Simulation summary

Calculations on the gas-phase reaction ReO3Et → ReO3 + Et with CCSD(T)//PBE0-D3(BJ) yield a bond dissociation enthalpy at 298 K of 324.1 kJ/mol.